First-principles data

- YAl3N4 in Cm, vanadium (V, which isn't a vacancy) on Al's site, an ordered alloy, on the 2a site with 4 N neighbours at a mean 1.95 Å: DFT (r2SCAN) V local moment for q = -1 (PAW sphere) 2.27 μB
- rhombohedral YOF in R-3m, vanadium (V, which isn't a vacancy) on Y's site: DFT (r2SCAN) V local moment for q = +1 (PAW sphere) 0.96 μB, V local moment for q = 0 (PAW sphere) 1.86 μB, V local moment for q = -1 (PAW sphere) 2.62 μB, V local moment for q = -2 (PAW sphere) 2.91 μB, V local moment for q = -3 (PAW sphere) 2.62 μB